Calculated properties

formula; case; functional; remark; result
interstitial O near the interface of amorphous SiO2 on amorphous InGaZnO4 (model 2); 6.3 Å into the amorphous InGaZnO4 from interface 2, bonded to 1 Ga + 1 In + 1 Zn at charge +2, bonded to 1 Ga + 1 In + 1 Zn at charge -2; HSE; "one site in one model; the glass itself may hold the carrier; the defect moves or rebonds away from this site; not converged with the cell's size; its depth differs with its charge; this method missed its lab check"; "(0/-2) charge transition level above the VBM of amorphous InGaZnO4 1.73 eV; CTL (0/-2) depth below the a-InGaZnO4 CBM 0.89 eV; (0/-2) charge transition level above the VBM of amorphous SiO2 2.49 eV; CTL (0/-2) depth below the a-SiO2 CBM 4.99 eV"
substitutional C on an O site with added H near the amorphous Al2O3/amorphous InGaZnO4 interface; 0.1 Å from interface 2 on the amorphous InGaZnO4 side; HSE; "one site in one model; a metastable level; the glass itself may hold the carrier; its depth differs with its charge; this method missed its lab check"; (0/-1) charge transition level above the VBM of amorphous InGaZnO4 2.38 eV